formula & symmetry & system & method & remark & result \\
\hline
CuFeOSe & P3m1, No. 156 & - & DFT (PBEsol) & not the ground state & density of electronic states g(E) within roughly 0.4 eV on either side of the Fermi level 0.684 states/eV per atom; spin polarization ratio near the Fermi energy -49.81 %; maximum local spin moment 3.607 μ_B \\
nickel monosilicide & Pmmn, No. 59 & Al_Si, 1 in 16 & DFT (r2SCAN) & - & lattice parameter along the a axis 2.925 Å; lattice parameter b 3.307 Å; lattice constant c 4.693 Å; mean distance between the dopant and its 6 nearest neighbours 2.416 Å; relative change in volume per atom 0.276 % \\